DFT results

CuSb2GaTe5 (space group P3m1), I substituting for Te (site 5 of 5), 1 in 20 / LDA / density of states N(E) averaged over approximately EF ± 0.4 eV 0.333 states/eV per atom